{"compound": "[Ga(C5H10NO2S)(H2O)4]²⁺(aq)", "system": "octahedral, singlet, ligand bound by 1 amine N and 1 carboxyl O; ligand, in any protonation state: L-methioninate", "method": "ωB97M-V/SMD//B3LYP-D4 with no outer waters", "Wiberg bond order from Ga to the ligand's carboxyl O": 0.48, "Wiberg bond order from Ga to the ligand's amine N": 0.44, "lowest Wiberg bond order from Ga to water": 0.37, "highest Wiberg bond order from Ga to water": 0.39}